r²SCAN on HSE06 geometries gives an Os_i center in c-Si (charge +1, spin 1/2, about D2d symmetry, nucleus: Si with 4 Si at 2.36 to 2.38 Å and 1 Os at 2.75 Å, 2.75 Å from the atom with the most spin, mean of 2 alike) (remark: sensitive to the k-mesh) a N↑ − N↓ in the atom's Voronoi cell of 0.016 electrons.